{"compound": "amorphous indium gallium oxide with an atomic In:Ga ratio of 2:1", "system": "In atom (bonded to 6 O; 3.89 Å from the defect) at an O vacancy (charge 0; the missing O was bonded to 2 In and 1 Ga; nearest metals Ga at 1.5 Å, In at 1.9 Å, In at 2.4 Å, In at 3.2 Å and Ga at 3.3 Å)", "method": "DFT (r2SCAN)", "remark": "not checked against measurements; a learned potential made the glass; with the core hole its sign may differ", "initial-state In 1s core-level binding energy shift relative to the In average in the defect-free film [eV]": 0.26, "initial-state chemical shift of the In 1s XPS binding energy from the same atom's defect-free value [eV]": -0.13}
{"compound": "amorphous InGaZnO_x (In/Ga/Zn molar ratio 2/1/3)", "system": "O atom (neighbours Ga at 1.77 Å (which has 4 O), Zn at 1.88 Å (4 O), Zn at 1.97 Å (4 O)), defect-free, quenched sample 2, 1 eV broadening, energy scale calibrated to ZnO's measured peak", "method": "r2SCAN with a full core hole", "remark": "such values missed their lab check; a learned potential made the glass", "O K-edge onset energy (σ = 0.25 Mb) [eV]": 532.36, "center of gravity of the O K-edge absorption from 528 to 548 eV [eV]": 538.81, "energy of the 1st of 2 peaks in the oxygen K-edge X-ray absorption spectrum [eV]": 535.0, "position of the 2nd of 2 oxygen K-edge absorption peaks [eV]": 540.9}
{"compound": "otherwise H-terminated Si(110)", "system": "band of the antisymmetric C-H stretch of CH3 bonded to Si (2 modes per cell) at the reacting site after the step SiH3CH3(g) → SiH2CH3* + H* (at two bonded surface atoms (bare Ge and bare Ge)), 1.3 nm² cell", "method": "r2SCAN+rVV10", "remark": "the product may have lower forms", "bond length averaged over the stretching bonds [Å]": 1.094, "Cartesian IFC between the bonded atoms in the bond direction [eV/Å²]": 30.3}
{"compound": "decomposition of surface-bound N2O to surface-bound NO and N on Mo(110) with 2.7 coadsorbed CH2CHCH2 per nm²", "system": "1.12 nm² cell", "method": "harmonic transition-state theory on optB88-vdW//rev-vdW-DF2", "remark": "the same calculation in rev-vdW-DF2 missed its lab check on clean surfaces' barriers; an adsorbed state may be short-lived; it may split as it lands", "log10 of the rate constant of the forward reaction in s⁻¹ at 200 °C": 7.6, "log10 of the rate constant of the forward reaction in s⁻¹ at 300 °C": 8.5, "log10 of the rate constant of the forward reaction in s⁻¹ at 400 °C": 9.2}
{"compound": "reactant complex of the gas-phase ligand exchange MoH2Cp2 + Al(N(CH3)2)3 → MoH(N(CH3)2)Cp2 + AlH(N(CH3)2)2", "system": "singlet", "method": "ωB97X-D3(BJ)", "scissile Mo–H bond distance [Å]": 1.67, "molybdenum-hydrogen bond order from Mayer analysis for the bond that the reaction breaks": 0.67, "scissile Al–N bond distance [Å]": 1.83, "aluminum-nitrogen bond order from Mayer analysis for the bond that the reaction breaks": 1.03, "Mo–N separation for the bond created by the reaction [Å]": 3.82, "Mo–N Mayer BO (bond made in the reaction)": 0.00}
{"compound": "β-gallium sesquioxide", "system": "Be_Ga–Ca_Ga, charge -1, spin 1/2, on the Ga site with 4 O at a mean 1.84 Å and the Ga site with 6 O at a mean 2.00 Å, about C1 symmetry, nucleus: Ga with 6 O at 1.92 to 2.08 Å, 4.0 Å from the atom with the most spin", "method": "r2SCAN on HSE06 geometries", "nuclear quadrupole coupling constant (NQCC) of gallium-69 [MHz]": 9.83, "Voronoi spin population of the atom [electrons]": 0.000}
{"compound": "the aqueous cleavage of the Si-N bond of Si(OH)3-NHSiH3 (a cluster model of silicon nitride) by H3PO4", "system": "1 further explicit water, etchant at 1 mol/L, associative path", "method": "PBE0-D3(BJ)/SMD//B3LYP-D4", "remark": "this method missed its lab check; the change with temperature is unreliable; ωB97M-V's Si-N barriers are far below those from measured etch rates", "log10 of the reaction rate per bond in 1/s from the Eyring equation at 80 °C with 1 M etchant": 6.5, "log10 of the reaction rate per bond in 1/s from the Eyring equation at 160 °C with 1 M etchant": 5.8}
{"compound": "thermal ALD of NiAl on Al/Ni-terminated NiAl(110) from Ni(dmap)2, then AlI3, then H2", "system": "doses: 10 Pa for 2 s then 100 Pa for 10 s then 100 Pa for 10 s, with 5 s purges, dmap: 1-dimethylamino-2-propoxide", "method": "a mean-field microkinetic model on r2SCAN+rVV10//rev-vdW-DF2 (worse than guessing on published processes)", "remark": "this model missed its lab check; growth from the precursor alone may be false; the model has no sink for the precursor's carbon, so any that stays limits growth; saturation is unsure, as dense layers rebuild the surface; no growth of NiAl, with solid Al2O3 favoured; that may be false, as this functional puts deposition too far uphill", "net Al atom uptake per ALD cycle at 100 °C [atoms/nm²]": 0.00, "net Ni atom uptake per ALD cycle at 100 °C [atoms/nm²]": 0.015}